First-principles data

RbO2F2 (space group C2/m) was studied in PBEsol, where its energy of formation equals -1.09 eV/atom. Within LDA, Hf2VS2Se4 (space group C2) (remark: doubtful: it includes the strain energy of another functional's geometry) is found to have an energy of formation of -1.16 eV/atom. Within LAK, ZnCd2SeTe2 (space group C222) (remark: doubtful: it includes the strain energy of another functional's geometry) is found to have an energy of formation of -0.52 eV/atom. Within r2SCAN, BaSiF6 (space group R-3m) is found to have an energy of formation of -3.84 eV/atom. In experiments on it, the formation enthalpy is -677.42 kcal/mol. ThLi2Br6 (space group P-31m) was studied in rVV10, where its energy of formation equals -1.94 eV/atom. GaZn2SrGe (space group Imm2) was studied in r2SCAN-L (remark: doubtful: it includes the strain energy of another functional's geometry), where its energy of formation equals -0.39 eV/atom. Cd2SO (space group Cm) was studied in PBEsol, where its energy of formation equals -0.77 eV/atom. Ti2Ge2O7 (space group C2/m) was studied in r2SCAN (remark: doubtful: it relaxed to a cell whose proportions differ from the given one's by over 8%), where its energy of formation equals -2.37 eV/atom. CoTi5 (space group Cmmm) was studied in PBEsol, where its energy of formation equals -0.13 eV/atom. Within PET-OMat-S (machine-learned potential), ordered Hf0.25Zr0.75C (space group Pm-3m) is found to have an energy of formation of -0.94 eV/atom. ordered GaI0.5Br1.5 (space group Cm) was studied in rVV10, where its energy of formation equals -0.92 eV/atom. ZnPtNbLi (space group F-43m) was studied in PBEsol, where its energy of formation equals -0.46 eV/atom. La2MgSiO6 (space group C2/m) was studied in r2SCAN, where its energy of formation equals -3.44 eV/atom. Within PET-OMat-S (machine-learned potential), LaCoRh (space group Imma) (remark: not the ground state) is found to have an energy of formation of -0.38 eV/atom. Within r2SCAN, ordered Cs0.5K0.5InO (space group Cm) is found to have an energy of formation of -1.23 eV/atom. GaZr3 (space group Pm-3n) was studied in HSE06 (remark: doubtful: it includes the strain energy of another functional's geometry), where its energy of formation equals -0.30 eV/atom. AlGa2TlAs4 (space group I-42m) was studied in PET-OMAD-S (machine-learned potential), where its energy of formation equals -0.21 eV/atom. Within MACE-MPA-0 (machine-learned potential), V2HfC (space group Cmmm) is found to have an energy of formation of -0.34 eV/atom. Si3Ni2 (space group I4/mmm) was studied in r2SCAN, where its energy of formation equals -0.09 eV/atom. Y4SeS5 (space group P-1) was studied in PET-OMat-S (machine-learned potential), where its energy of formation equals -2.06 eV/atom. InCsS2 (space group R-3m) was studied in LDA, where its energy of formation equals -1.01 eV/atom. Within revTPSS, GaCoFeHf (space group F-43m) is found to have an energy of formation of -0.47 eV/atom. Al2AuTi3 (space group P4/mmm) was studied in HSE06, where its energy of formation equals -0.41 eV/atom. Bi3GaZr2 (space group P-4m2) was studied in PET-OMat-S (machine-learned potential), where its energy of formation equals -0.28 eV/atom.